First-principles data

formula & space group & case & method & result \\
\hline
InGa2P2As & Cm & neutral vacant As site (VAs), 36-atom cell, from the pure elements & DFT-r2SCAN & energy of formation 3.61 eV \\
Pt2Li3AgH4 & C2 & - & DFT-PBEsol & density ρ 8.562 g/cc; average nearest-neighbor distance 1.830 angstrom; cell parameter a 4.385 angstrom; b-axis lattice constant 10.57 angstrom; cell parameter along the c axis 4.385 angstrom; lattice angle β of the conventional cell 94.02 degrees \\